Computed values

mBEEF predicts that ordered K₀.₂₅Na₀.₂₅Li₀.₅BeSb₀.₇₅P₀.₂₅ (#8) (remark: doubtful: it includes the strain energy of another functional's geometry) has an excess enthalpy over a mechanical mixture of C2/m KNaLi₂Be₄P₄ and C2/m KNaLi₂Be₄Sb₄ of 20.80 meV/atom. PET-OMAD-S (machine-learned potential) gives KNaLi2Be4SbP3 (Cm) (remark: doubtful: the cell and its end members may not have kept one structure) an excess enthalpy over a mechanical mixture of C2/m KNaLi₂Be₄P₄ and C2/m KNaLi₂Be₄Sb₄ of 28.42 meV/atom.